Computed values

aqueous oxidation of the Ge-Ge bond of GeH(GeH3)(SiH3)-GeH3 (a cluster model of SiGe) by HO2⁻, oxidation by a one-step mechanism, 1 mol dm⁻³ etchant, 3 explicit water molecules added by r2SCAN-D4/SMD//B3LYP-D4 (remark: this method missed its lab check; the change with temperature is unreliable; ωB97M-V's barriers for Ge and SiGe are far above those from measured etch rates) → log10 of the Eyring rate per bond in s⁻¹ (80 °C, 1 mol/L of etchant) -0.2
dissociative electron attachment to gas-phase WOF2 yielding WOF⁻ + F by PBE0-D3(BJ)//ωB97X-D3(BJ) (remark: not checked against measurements; a ground state's spin is unsure) → thermochemical threshold energy at 0 K 4.28 eV
amorphous Al2O3 with 7.2 OH per nm², reaction [C11H19O2]* + Mo(CO)6 → [C11H19O2]Mo(CO)5* + CO at a full inhibitor layer of 2,2,6,6-tetramethyl-3,5-heptanedione (enol) (bound by Hthd + OH* → C11H19O2* + H2O; 1.8 per nm²), less one molecule per cell,, 1.11 nm² cell, gas at 10 Pa by transition-state theory on HSE06-D3(BJ)//r2SCAN+rVV10 (remark: not checked against measurements; one patch of a glass that a learned potential made; the slab has a lower form; with estimated vibrations) → log10 of the net rate per site in s⁻¹, ignoring competing reactions (150 °C) -14.4, log10 of the net rate per site in s⁻¹, ignoring competing reactions (250 °C) -11.8, log10 of the net rate per site in s⁻¹, ignoring competing reactions (350 °C) -10.0
one Pt atom on free-standing monolayer 1T-PtSe2 with one Pt vacancy by rev-vdW-DF2 on r2SCAN+rVV10 geometries (remark: the same calculation in r2SCAN+rVV10 missed its lab check) → energy relative to the free atom (at the transition state for passing through) -3.33 eV, energy relative to an adatom on the pristine sheet (at the transition state for passing through) 0.18 eV